Calculated properties

formula  symmetry  system  theory  result
magnesium aluminate spinel  -  Au interstitial  DFT (r2SCAN)  Q_Bader(Au), q = +5 1.66 e; Q_Bader(Au), q = +4 1.40 e; Q_Bader(Au), q = +3 1.11 e; Q_Bader(Au), q = +2 0.73 e; Q_Bader(Au), q = +1 0.25 e; Q_Bader(Au), q = -1 -0.98 e
rhombohedral YOF  R-3m  interstitial Au  DFT (r2SCAN)  Q_Bader(Au), q = +4 1.15 e; Q_Bader(Au), q = +3 0.99 e; Q_Bader(Au), q = +1 0.42 e